Computed values

formula, space group, case, theory, remark, result
orthorhombic TiWO5, Pmn2_1, -, PBE, -, volume 13.4 Å^3/atom
MoS2 (moly disulfide), -, "isolated sheet, uniaxial Δa/a0 = +3% at fixed transverse dimensions, with a the shortest lattice vector", r2SCAN, -, "directional harmonic mean hole mass ⟨1/mh*⟩⁻¹ 1.931 m_0; strain energy Es 10.34 meV/atom; in-plane uniaxial stress (+ tensile, − compressive) 3.781 N/m"
trigonal NiPt, P3m1, +0.8% biaxial strain parallel to (11-20), MEAM (force field), -, strain energy Es 1.699 meV/atom; half-trace of the in-plane stress tensor (compression negative) 2.562 GPa
tetragonal PbCaTa2O6, I-42m, -, r2SCAN, doubtful: it includes the strain energy of another functional's geometry, formation energy from the elements -2.65 eV/atom